When the reaction CH3Cl(g) → CH3* + Cl* (dissociative adsorption; CH3 goes to the C atom and Cl to the Si atom) at an atom of a step's edge and a top atom bonded to it (bare Si and bare C) on otherwise H-passivated 4H-SiC(0001̄) surface with bilayer-high steps (2.62 nm² cell) is calculated with r2SCAN+rVV10, the product-state bond length of the newly formed C–C bond is 1.55 Å and the bond distance of the new Cl-Si bond in the product state is 2.12 Å.

We ran ωB97M-V//r2SCAN+rVV10 on 2,2,6,6-tetramethyl-3,5-heptanedione (enol) adsorbed on amorphous SiO2 with 4.1 Si-CH3 per nm² (coverage 0.34 per nm², reacted: C12H23O2 (with CH3 from the surface, on Si)) (remark: not checked against measurements; one small patch, and a learned potential made the glass; other products may be lower) and found that its energy change on reactive adsorption of the gas-phase molecule (negative if exothermic) is -1.54 eV.

We ran LAK on r2SCAN geometries on an O atom (bonded to 1 In and 2 Ga; 3.86 Å from the defect) at an O vacancy (charge +2; the missing O was bonded to 3 In and 1 Zn; nearest metals In at 2.2 Å, In at 2.4 Å, In at 2.8 Å, In at 3.3 Å and Zn at 3.5 Å) in low-density non-crystalline InGaZnO₄ (mass density 5.53 g/cm³) (remark: such values missed their lab check; a learned potential made the glass; includes a lasting rearrangement of the glass) and found that its C_Q(¹⁷O) is 5.93 MHz.

We ran PBE0-D3(BJ)//ωB97X-D3(BJ) on the gas-phase dissociation ZnEt(NH2) → Zn(NH2) + C2H5 (remark: not checked against measurements) and found that its dissociation energy at 0 K is 2.84 eV.

We ran RPBE on r2SCAN geometries on Al on Zr's site in ZrB2 (space group P6/mmm) (remark: not checked against measurements; may not be converged with the cell's size) and found that its dissolution energy of Al with elemental bulk Al and Zr as reference states is 3.42 eV.

When Os_Zr in monoclinic zirconium(IV) oxide (net spin 3 μB at charge +1 and 2 μB at charge 0) is calculated with DFT-HSE06 (remark: such values missed their lab check), the relaxation energy in charge state +1, from the equilibrium geometry of charge state 0 is 0.85 eV, the Huang–Rhys factor in charge state +1, starting from the geometry of charge state 0 is 15, the 1D effective phonon energy ħΩ, charge +1, +1/0 CCD is 50 meV, the relaxation energy in charge state 0, from the equilibrium geometry of charge state +1 is 0.84 eV, the Huang–Rhys factor in charge state 0, starting from the geometry of charge state +1 is 15 and the 1D effective phonon energy ħΩ, charge 0, +1/0 CCD is 49 meV.

When a pair of neutral Hf and Ta atoms in vacuum (lowest electronic state found, positive if the Ta end is positive) is calculated with scalar-relativistic r2SCAN, the dipole moment function μ(R) at R = 0.9 Å is 0.05 D, the dipole moment function μ(R) at R = 1 Å is 0.09 D, the dipole moment function μ(R) at R = 1.1 Å is 0.09 D, the dipole moment function μ(R) at R = 1.2 Å is 0.03 D, the dipole moment function μ(R) at R = 1.3 Å is -0.03 D and the dipole moment function μ(R) at R = 1.4 Å is -0.19 D.

When the band of the bend of OH bonded to two Hf (mixed with the skeletal bend at OH bonded to two Hf; symmetric Hf-O stretch of OH bonded to two Hf; the 5th highest in wavenumber of 5 such; 2 modes per cell) at the reacting site before the step O-H* + O-HfCl3* → (O)2HfCl2* + HCl (earlier: HfCl4 binds at O-H and loses Cl as HCl) on hydroxylated monoclinic HfO₂(1̄11) slab carrying 2.3 bridging and 2.3 terminal OH groups per square nanometer (1.3 nm² cell) is calculated with DFT-PBEsol (remark: not checked against measurements; less sure, as it couples to atoms that were held), the IR intensity per cell with the field normal to the surface is 31 km/mol.

When (Zn, Zr)-codoped w-GaN with Zn on 25% and Zr on 25% of cation sites (stress-free, one quasi-random Ga24Zn12Zr12N48 cell) is calculated with r2SCAN+rVV10, the effective coordination number of Ga is 3.9, the mean interatomic distance from Ga to its bonded neighbors is 1.954 Å, the effective coordination number of Zn is 3.9, the mean interatomic distance from Zn to its bonded neighbors is 2.036 Å, the effective coordination number of Zr is 3.9 and the mean interatomic distance from Zr to its bonded neighbors is 2.072 Å.

We ran DFT-r2SCAN on B_Si–Hf_Si in beta-trisilicon tetranitride (charge -1, C1 but nearly Cs symmetry, atom: the defect's B, with 4 N as neighbours) and found that its on-site force constant along the stiffest axis (all other atoms fixed) is 26.7 eV/Å², its second-largest eigenvalue of the single-atom Hessian (all other atoms frozen) is 23.3 eV/Å² and its lowest eigenvalue of the single-atom Hessian (all other atoms frozen) is 11.2 eV/Å².

We ran r2SCAN+rVV10 on the etch step F2(g) → 2 F (together on its neighbour Si), with the surface's Ge-Si and Si-H parted (the first reaction of F2 near the Ge-Si dimer bond of (*Si)2(*SiH)GeH) on Si₀.₅Ge₀.₅(100)-(2×1) with its dimer atoms each bearing one H (at a site where one Ge atom starts bonded to H at 1.54, Si at 2.40, Si at 2.41, Si at 2.44 Å, 1.22 nm² cell) (remark: one random arrangement of the alloy; other bonds change too) and found that its reaction ZPE change, ΔZPE_rxn (product minus separated reactants) is 0.06 eV.

When an O atom (bonded to 2 In and 1 Zn; to 2 In and 2 Zn without the defect; 2.92 Å from the defect) at an O vacancy holding two H (charge +2; as one H on metal and a hydroxyl; the missing O was bonded to 2 In and 1 Ga; nearest metals Ga at 1.7 Å, In at 2.1 Å, Zn at 3.2 Å, In at 3.3 Å and Zn at 3.4 Å) in amorphous 5:1:6 indium-gallium-zinc oxide is calculated with DFT-r2SCAN (remark: not checked against measurements; a learned potential made the glass; without the cell's charged background, about 0.2 eV higher per unit of positive charge; with the core hole its sign may differ), the O 1s BE shift (initial state only) vs. mean O BE of the defect-free film is -0.03 eV and the O 1s binding energy shift in the initial-state approximation, relative to the same atom without the defect is -0.38 eV.

When the gas-phase reaction Cu(dmamp)2 → Cu(dmamp) + dmamp (dmamp: 1-dimethylamino-2-methyl-2-propoxo) is calculated with ωB97M-V//PBE0-D3(BJ) (remark: not checked against measurements), the bond dissociation enthalpy (BDE) at 298 K is 360.3 kJ mol⁻¹, the Gibbs free energy of reaction at 298 K and 1 bar is 292 kJ mol⁻¹, the Gibbs free energy of reaction at 500 K and 1 bar is 244 kJ mol⁻¹ and the Gibbs free energy of reaction at 700 K and 1 bar is 196 kJ mol⁻¹.

We ran a mean-field microkinetic model on rev-vdW-DF2 (worse than guessing on published processes) on thermal ALD, film: Mo₃Si, starting surface: Mo₃Si(110), Si-terminated, pulse sequence: MoO₂Br₂, SiH₃N(CH₃)₂ (doses: 10 Pa for 2 s then 100 Pa for 10 s, with 5 s purges) (remark: this model missed its lab check; some by-products' volatility is assumed; saturation is unsure, as dense layers rebuild the surface; no growth of Mo3Si, with solid SiO2 favoured; that may be false, as this functional puts deposition too far uphill) and found that its net Mo gain per ALD cycle at a substrate temperature of 200 °C is 0.00 atoms/nm², its net Si gain per ALD cycle at a substrate temperature of 200 °C is 0.00 atoms/nm², its net Mo gain per ALD cycle at a substrate temperature of 300 °C is 0.00 atoms/nm², its net Si gain per ALD cycle at a substrate temperature of 300 °C is 0.00 atoms/nm², its net Mo gain per ALD cycle at a substrate temperature of 400 °C is 0.00 atoms/nm² and its net Si gain per ALD cycle at a substrate temperature of 400 °C is 0.00 atoms/nm².

When gaseous MoCpCl(CO)2 is calculated with ωB97X-D3(BJ), the μ_tot is 5.04 D.

We ran rev-vdW-DF2 on BuNH2 adsorbed on bare W(110) (coverage 0.88 per nm², intact) (remark: the same calculation in r2SCAN+rVV10 missed its lab check) and found that its electronic adsorption energy ΔE_ads, exothermic negative is -1.60 eV.